Simulation summary

r²SCAN+rVV10 predicts that C14H20O8 (C2) has an energy of formation of -0.42 eV/atom.
r²SCAN+U predicts that rhombohedral BiCr2O6Y (R3) has an elastic constant (C11) of 319 GPa, an elastic constant (C12) of 151 GPa, an elastic constant (C13) of 97.4 GPa, an elastic constant (C33) of 173 GPa, an elastic constant (C44) of 99.0 GPa and an elastic constant (C14) of -13.6 GPa.
r2SCAN meta-GGA gives Fe4Ga (I4/m) a nearest neighbours (Fe–Fe) of 2.48 Å and a nearest neighbours (Fe–Ga) of 2.50 Å.
r2SCAN meta-GGA predicts that orthorhombic LiPaS4V (Imma) has a Neel temperature of 62 K, a mean field temperature of 154 K, a Curie Weiss temperature of -81 K, a magnon bandwidth of 37 meV, a fastest magnon speed of 13 km/s and a slowest magnon speed of 4.8 km/s.